Task: estimate the r2SCAN+rVV10 result for Sr5Bi2Te2S6 in P-3m1.
Answer: average Sr Bader charge 1.52 e, average Bi Bader charge 0.96 e, average Te Bader charge -0.46 e and average S Bader charge -1.44 e

Task: estimate the DFT-r2SCAN result for NbFeRh2 in P4/mmm, tetragonal.
Answer: average Nb Bader charge 1.35 e, average Fe Bader charge 0.30 e and average Rh Bader charge -0.83 e

Task: estimate the DFT-r2SCAN result for Lu3Y5O12 in P1.
Answer: average Lu Bader charge 2.18 e, average Y Bader charge 2.21 e and average O Bader charge -1.47 e

Task: estimate the DFT-r2SCAN result for Sr3Rh4Zn2 in C2/m, monoclinic.
Answer: average Sr Bader charge 1.31 e, average Rh Bader charge -0.97 e and average Zn Bader charge -0.02 e

Task: estimate the DFT-r2SCAN result for Ba2Au2In in C2/c, monoclinic.
Answer: average Ba Bader charge 1.21 e, average Au Bader charge -1.05 e and average In Bader charge -0.32 e

Task: estimate the DFT-r2SCAN result for La3Au2Al4 in C2/m, monoclinic.
Answer: average La Bader charge 1.36 e, average Au Bader charge -2.76 e and average Al Bader charge 0.36 e

Q: What does r2SCAN+rVV10 give for BiGe2Te4 in Cmcm, orthorhombic?
A: The average Bi Bader charge is 0.73 e, the average Ge Bader charge is 0.43 e and the average Te Bader charge is -0.40 e.

Q: What does r2SCAN+rVV10 give for Rb3Ce3MgSe8 in R-3m, rhombohedral?
A: The average Rb Bader charge is 0.80 e, the average Ce Bader charge is 1.87 e, the average Mg Bader charge is 1.69 e and the average Se Bader charge is -1.21 e.

Task: estimate the DFT-r2SCAN result for Nb2P4O15 in P2_1, monoclinic.
Answer: average Nb Bader charge 2.89 e, average P Bader charge 3.92 e and average O Bader charge -1.43 e

Task: estimate the r2SCAN+U result for SrLa2Mn2O7 in I4mm, tetragonal.
Answer: average Sr Bader charge 1.59 e, average La Bader charge 2.13 e, average Mn Bader charge 1.78 e and average O Bader charge -1.35 e

Q: What does DFT-r2SCAN give for Zr2Ni3Sn2 in R3m, rhombohedral?
A: The average Zr Bader charge is 1.53 e, the average Ni Bader charge is -0.81 e and the average Sn Bader charge is -0.32 e.

Task: estimate the DFT-r2SCAN result for NdCoAl4 in Pmma, orthorhombic.
Answer: average Nd Bader charge 1.26 e, average Co Bader charge -4.27 e and average Al Bader charge 0.75 e

Task: estimate the r2SCAN+rVV10 result for CsRb2InCl6 in P2_1/c, monoclinic.
Answer: average Cs Bader charge 0.87 e, average Rb Bader charge 0.87 e, average In Bader charge 1.76 e and average Cl Bader charge -0.73 e

Task: estimate the DFT-r2SCAN result for ScZr2ZnN in P4/mmm.
Answer: average Sc Bader charge 1.44 e, average Zr Bader charge 1.21 e, average Zn Bader charge -1.76 e and average N Bader charge -2.12 e

Q: What does DFT-r2SCAN give for Sr3Ag3Sn in C2/m?
A: The average Sr Bader charge is 1.35 e, the average Ag Bader charge is -1.02 e and the average Sn Bader charge is -1.00 e.

Q: What does DFT-r2SCAN give for RbSi2O4(OH) in Pna2_1, orthorhombic?
A: The average Rb Bader charge is 0.90 e, the average H Bader charge is 0.66 e, the average Si Bader charge is 3.34 e and the average O Bader charge is -1.65 e.

Q: What does DFT-r2SCAN give for LaInGe in P3m1?
A: The average La Bader charge is 1.44 e, the average In Bader charge is -0.37 e and the average Ge Bader charge is -1.08 e.

Task: estimate the r2SCAN+rVV10 result for PbSc2Te4 in Cmcm.
Answer: average Pb Bader charge 0.85 e, average Sc Bader charge 1.69 e and average Te Bader charge -1.06 e

Q: What does DFT-r2SCAN give for CaAu5Zn2 in Immm, orthorhombic?
A: The average Ca Bader charge is 1.50 e, the average Au Bader charge is -0.49 e and the average Zn Bader charge is 0.48 e.

Task: estimate the DFT-r2SCAN result for ScTi2Ir3 in P4/mmm, tetragonal.
Answer: average Sc Bader charge 1.60 e, average Ti Bader charge 1.58 e and average Ir Bader charge -1.59 e

Task: estimate the DFT-r2SCAN result for Fe3Pt5 in C2/c, monoclinic.
Answer: average Fe Bader charge 0.87 e and average Pt Bader charge -0.52 e

Task: estimate the DFT-r2SCAN result for La2O2(CO3) (lanthanum dioxycarbonate) in Ama2, orthorhombic.
Answer: average La Bader charge 2.18 e, average C Bader charge 2.36 e and average O Bader charge -1.34 e

Q: What does r2SCAN+rVV10 give for K2Hg3Ge2Te8 in C2, monoclinic?
A: The average K Bader charge is 0.81 e, the average Hg Bader charge is 0.16 e, the average Ge Bader charge is 0.46 e and the average Te Bader charge is -0.38 e.

Q: What does r2SCAN+rVV10 give for (C6H4S4)(C6O2I4) in P-1?
A: The average C Bader charge is -0.04 e, the average H Bader charge is 0.15 e, the average O Bader charge is -1.19 e, the average S Bader charge is 0.38 e and the average I Bader charge is 0.17 e.